Computed values

- a-SiC:H (42 at.% H, Si40C44H60), one Xe atom, diffusion bottleneck in a single cell, its center 1.59 Å from the closest atom of the guest-free glass, closest contact d(Xe–H) = 2.15 Å: PBE0-D3(BJ) on r2SCAN+rVV10 geometries (remark: not checked against measurements; the glass is a bond-switching model) E_TS − E_gas for permeation (TS: highest point of the easiest path through the glass, gas: free-gas reference state) 2.56 eV, migration barrier from the lowest-energy site to the highest saddle point on the most favorable path through the glass 2.18 eV
- amorphous Si3N4 with 4.3 NH2 and 4.3 NH per nm², reaction NH2* + HexSH → C6H13S* + NH3 (HexSH = hexanethiol), 1.16 nm² cell: optB88-vdW//r2SCAN+rVV10 (remark: r2SCAN+rVV10 missed its lab check on barriers; a higher saddle may lie on the way; its edge-sharing tetrahedra may be unusually reactive; one patch of a glass that a learned potential made; the slab has a lower form) reaction barrier from the adsorbed state 0.98 eV, transition-state energy relative to the separated reactants -0.05 eV
- amorphous phase of InGaZnO4 (3 K/ps quench), O atom (bonded to 1 Ga and 2 Zn; 3.75 Å from the defect) at interstitial H (charge +1; as a hydroxyl; nearest metals Ga at 2.5 Å, Ga at 2.6 Å, In at 2.6 Å, In at 2.7 Å and In at 2.7 Å): LAK on r2SCAN geometries (remark: such values missed their lab check; a learned potential made the glass) C_Q (e²qQ/h) of ¹⁷O 5.17 MHz
- wurtzite gallium nitride [P63mc, hexagonal], titanium interstitial defect, charge +1, spin 3/2, about C3v symmetry, nucleus: Ti with 6 N at 2.18 to 2.38 Å and 6 Ga at 2.34 to 2.56 Å, part of the defect and with the most spin: r2SCAN on HSE06 geometries (remark: transition-metal guests' couplings missed their lab check; the ground state is unsure; much of the isotropic part may be the PAW potential's error; the orbital term is left out, and may be large; in a test radical the isotropic part was over 25% off the all-electron value) ⁴⁷Ti isotropic hyperfine coupling constant 8.98 MHz
- monoclinic HfO2(001) on amorphous SiO2, O atom (bonded to 1 Si at 1.59 Å and 1 Hf at 2.01 Å with an angle of 146°; 1.3 Å into the amorphous SiO2 from the interface) in a stack: HSE06 (remark: one small model of the interface) IAO atomic charge of oxygen in the electronic ground state -0.86 e
- gallium zinc oxide (amorphous, 1 Ga per 2 Zn), O atom (bonded to 1 Ga and 2 Zn; 3.09 Å from the defect) at interstitial H (charge -1; as H on metal; nearest metals Zn at 1.6 Å, Zn at 1.6 Å, Zn at 2.6 Å, Zn at 2.8 Å and Zn at 3.5 Å): LAK on r2SCAN geometries (remark: such values missed their lab check; a learned potential made the glass; usually not the lowest form at this charge; includes a lasting rearrangement of the glass) C_Q (e²qQ/h) of ¹⁷O 4.38 MHz
- isolated neutral K–V atom pair, lowest electronic state found, unrestricted calculation: scalar-relativistic r2SCAN ⟨S**2⟩ at r = 0.2 Å 0.00, ⟨S**2⟩ at r = 0.25 Å 2.02, ⟨S**2⟩ at r = 0.3 Å 2.01, ⟨S**2⟩ at r = 0.35 Å 2.01, ⟨S**2⟩ at r = 0.4 Å 0.00, ⟨S**2⟩ at r = 0.45 Å 0.00
- a 4-atom Ru cluster on Si(111), with one CH3 on each top Si atom, lowest form found, unreacted with the surface: PBEsol (remark: the same calculation in r2SCAN+rVV10 missed its lab check; a much lower form may have been missed; rests on an intact structure that is metastable against reacting with the surface) E_frag (2 + 2 atoms, fragments adsorbed) 5.83 eV